Computed values

- CuCoOSe in R3m: GGA-PBE E_form -0.33 eV atom⁻¹
- Ni2Te3O9 in P63/m: PBE+U largest local spin magnetic moment μ_spin 1.620 μ_B
- VSnSe4, sheet, +1% uniaxial strain in its plane, at right angles to a shortest lattice vector: GGA-PBEsol (remark: doubtful) net magnetization 0.13 μB per atom
- Nb4AlSiC2 in Pm, at 20 GPa: GGA-PBEsol mean atomic volume 12.7 Å³ per atom
- 6H-carborundum, P63mc configuration 2 prior to optimization: r2SCAN+D3(BJ) calculated minimum direct energy gap 3.558 eV; vs observed: SiC (cubic, F-43m): smallest direct gap = 6.0 eV (300 K)
- ordered Hf0.125Ti0.875Si in Pm, +1% [010] uniaxial strain: WC DOS within ~0.4 eV of EF 0.402 states/eV per atom
- CsBiNb2O7 in P4/mmm: MACE-MPA-0 (machine-learned potential) (remark: without LO-TO splitting) highest-frequency Γ mode without LO–TO splitting 874 1/cm
- ordered Ge0.1Si0.9 in I-4, ε_biax = -0.8% in the (001) plane: MACE-MPA-0 (machine-learned potential) mean atomic volume 20.5 Å³ per atom